Calculated properties

Formula  System  Method  Remark  Mean F-Al ICOHP (added F bonded to 1 Al) [eV]  Mean F-Al bond order ICOBI (added F bonded to 1 Al)
HF/AlN(10-10) (4.3 molecules nm⁻² adsorbed on the clean surface)  cell area 0.93 nm²  r2SCAN+rVV10  from a provisional projection  -7.62  0.61
initially bare amorphous Al2O3, after adsorbing 2.7 HF per nm²  1.11 nm² cell  r2SCAN+rVV10  a rebuilt layer, which a real surface needn't reach; from a provisional projection; one patch of a glass that a learned potential made  -7.64  0.63